Crystal & Space group & System & Method & Remark & Result \\
\hline
GaAl2PAs2 & P3m1 & +1% uniaxial strain along [0001], other dimensions held & GFN1-xTB (tight binding) & - & strain energy E$_s$ 0.841 meV/atom; σ (uniaxial, tension positive) 1.138 GPa \\
full-Heusler MnFe$_2$Si & - & +2.4% uniaxial strain along [111], other dimensions held & MACE-MPA-0 (machine-learned potential) & - & strain energy E$_s$ 7.015 meV/atom; σ (uniaxial, tension positive) 8.309 GPa \\
Pb3SSe2 & C2/m & +3.6% biaxial strain in the (001) plane & SevenNet-0 (machine-learned potential) & - & strain energy E$_s$ 11.60 meV/atom; average of the two in-plane principal stresses (tension taken as positive) 1.802 GPa \\
orthorhombic HfZrO$_4$ & Cmmm & -3% biaxial strain in the (001) plane & SevenNet-l3i5 (machine-learned potential) & - & strain energy E$_s$ 24.45 meV/atom; average of the two in-plane principal stresses (tension taken as positive) -10.22 GPa \\
3R-MoS$_2$ & R3m & +1.2% uniaxial strain along [11-20] & GFN1-xTB (tight binding) & doubtful: it relaxed to a cell whose proportions differ from the given one's by over 8% & strain energy E$_s$ 1.060 meV/atom; σ (uniaxial, tension positive) 1.568 GPa \\
hexagonal Co$_2$RhNiP$_2$ & P$\bar{6}$2m & -1% uniaxial strain along [0001] & MACE-MPA-0 (machine-learned potential) & - & strain energy E$_s$ 0.427 meV/atom; σ (uniaxial, tension positive) -1.140 GPa \\
orthorhombic FeCoPtNi & Pmmm & -2% uniaxial strain along [010] & PET-OMat-S (machine-learned potential) & - & strain energy E$_s$ 2.077 meV/atom; σ (uniaxial, tension positive) -2.622 GPa \\
monoclinic ZrCl$_4$ & P2/c & +1.2% uniaxial strain along [100] & PET-MAD-S 1.6+D3(BJ) (machine-learned potential) & - & strain energy E$_s$ 0.208 meV/atom; σ (uniaxial, tension positive) 0.197 GPa \\
Au3In2 & P-3m1 & +1% biaxial strain in the (0001) plane & MACE-MPA-0 (machine-learned potential) & - & strain energy E$_s$ 1.382 meV/atom; average of the two in-plane principal stresses (tension taken as positive) 1.006 GPa \\
orthorhombic Li$_4$TeSeO$_8$ & Amm2 & +3% biaxial strain in the (001) plane & GGA-PBEsol & - & strain energy E$_s$ 3.984 meV/atom; average of the two in-plane principal stresses (tension taken as positive) 2.092 GPa \\
monoclinic NiWO$_4$ & P2/c & +1.5% uniaxial strain along [001] & PET-OMat-S (machine-learned potential) & - & strain energy E$_s$ 1.815 meV/atom; σ (uniaxial, tension positive) 3.430 GPa \\
rhombohedral K$_5$CuSb$_2$ & R$\bar{3}$m & +2.4% biaxial strain in the (0001) plane & PET-OMat-S (machine-learned potential) & - & strain energy E$_s$ 5.215 meV/atom; average of the two in-plane principal stresses (tension taken as positive) 0.895 GPa \\
cubic Cs$_2$LiIrC$_6$N$_6$ & Fm$\bar{3}$m & +3.6% biaxial strain in the (001) plane, other dimensions held & MACE-MPA-0 (machine-learned potential) & - & strain energy E$_s$ 10.92 meV/atom; average of the two in-plane principal stresses (tension taken as positive) 1.945 GPa \\
Al & - & +2% biaxial strain in the (001) plane & PBEsol+D3(BJ) & doubtful & strain energy E$_s$ 7.984 meV/atom \\
tetragonal CdHgTe$_2$ & P4/mmm & -0.75% uniaxial strain along [001] & PET-OMat-S (machine-learned potential) & - & strain energy E$_s$ 0.365 meV/atom; σ (uniaxial, tension positive) -0.540 GPa \\
rhombohedral Cs$_2$O & R$\bar{3}$m & +1.5% shear strain between [0001] and [1-100] & PET-MAD-S 1.6 (machine-learned potential) & doubtful: it relaxed to a cell whose proportions differ from the given one's by over 8% & strain energy E$_s$ 0.292 meV/atom; shearing stress 0.034 GPa \\
tetragonal Mg$_2$SSe & P$\bar{4}$m2 & +3.6% biaxial strain in the (001) plane, other dimensions held & LDA & - & strain energy E$_s$ 19.97 meV/atom; average of the two in-plane principal stresses (tension taken as positive) 3.732 GPa \\
MoSeTe & - & 2D sheet, +3% uniaxial strain along a shortest lattice vector & GGA-PBE & - & strain energy E$_s$ 7.532 meV/atom; in-plane uniaxial stress (+ tensile, − compressive) 2.359 N/m \\
hexagonal NbW$_2$CN$_2$ & P$\bar{6}$m2 & -2.4% uniaxial strain along [0001] & PET-OMAD-S (machine-learned potential) & - & strain energy E$_s$ 11.54 meV/atom; σ (uniaxial, tension positive) -15.38 GPa \\
tetragonal LaIn$_2$Sn & P4/mmm & +1.5% biaxial strain in the (110) plane, other dimensions held & GGA-PBE & - & strain energy E$_s$ 4.391 meV/atom; average of the two in-plane principal stresses (tension taken as positive) 1.643 GPa \\
CsCl-type CuZr & - & +1% uniaxial strain along [110] & SevenNet-0 (machine-learned potential) & - & strain energy E$_s$ 0.209 meV/atom; σ (uniaxial, tension positive) 0.395 GPa \\
orthorhombic HfSiO$_4$ & Cmmm & -3% biaxial strain in the (001) plane & optB88-vdW & - & strain energy E$_s$ 28.30 meV/atom; average of the two in-plane principal stresses (tension taken as positive) -15.29 GPa \\
BN & - & 2D sheet, +1.5% biaxial strain in its plane & MACE-MPA-0 (machine-learned potential) & - & strain energy E$_s$ 9.784 meV/atom; mean normal membrane stress (tension positive) 3.726 N/m \\
hexagonal LiCuS & P6$_3$/mmc & +3% biaxial strain in the (0001) plane & PET-OMat-S+D3(BJ) (machine-learned potential) & doubtful: it relaxed to a cell whose proportions differ from the given one's by over 8% & strain energy E$_s$ 17.00 meV/atom; average of the two in-plane principal stresses (tension taken as positive) 6.249 GPa \\
rhombohedral HfTiC$_2$ & R$\bar{3}$m & -2.25% biaxial strain in the (0001) plane, other dimensions held & r²SCAN & doubtful & strain energy E$_s$ 23.97 meV/atom \\
orthorhombic CdZn$_2$S$_3$ & Imm2 & +0.5% biaxial strain in the (100) plane & PET-OMat-S+D3(BJ) (machine-learned potential) & - & strain energy E$_s$ 0.388 meV/atom; average of the two in-plane principal stresses (tension taken as positive) 0.601 GPa \\
orthorhombic ThCoGa$_4$ & Cmcm & -3% uniaxial strain along [001] & PET-OMat-S (machine-learned potential) & - & strain energy E$_s$ 5.504 meV/atom; σ (uniaxial, tension positive) -3.297 GPa \\
hexagonal Zr$_2$InB & P6$_3$/mmc & +1.5% shear strain between [11-20] and [1-100] & MACE-MPA-0 (machine-learned potential) & - & strain energy E$_s$ 0.463 meV/atom; shearing stress 0.516 GPa \\
rhombohedral Hg$_4$SeTe$_3$ & R3m & +1% uniaxial strain along [0001] & AM05 & - & strain energy E$_s$ 0.562 meV/atom; σ (uniaxial, tension positive) 0.570 GPa \\
InP & - & -1% uniaxial strain along [110] & r2SCAN+D3(BJ) & - & strain energy E$_s$ 0.788 meV/atom; σ (uniaxial, tension positive) -0.956 GPa \\
tetragonal Pb$_3$Ti$_2$SnO$_9$ & P4mm & -0.75% biaxial strain in the (001) plane & GGA-PBE & doubtful: it includes the strain energy of another functional's geometry & strain energy E$_s$ -3.411 meV/atom \\
orthorhombic MgCoO$_2$ & Pmc2$_1$ & -2.25% biaxial strain in the (001) plane & rigid-ion Morse (force field) & - & strain energy E$_s$ 5.650 meV/atom; average of the two in-plane principal stresses (tension taken as positive) -3.535 GPa \\